Formula & Symmetry & Case & Method & Ionization energy [eV] \\
\hline
Ga$_{3}$InSe$_{3}$S & - & Fe atom occupying a Ga lattice site (Fe$_\text{Ga}$) (next to 1 In, 1 S and 2 Se) in a sheet, site fraction 1/12 & r2SCAN+rVV10 & 5.54 \\
(10-10) Al$_{2}$GaScO$_{6}$ surface & P-3m1, #164 & 5.4-Å-thick slab & DFT (PBEsol) & 6.44 \\
Zr$_{2}$Se$_{3}$Te & Cm, #8 & ultrathin sheet, 1 ML & HSE06+D3 & 5.48 \\
AgAlS$_{2}$ (silver thioaluminate) & Pna2$_{1}$, #33 & (010)-oriented surface, 11.8-Å-thick slab & HISS & 7.22 \\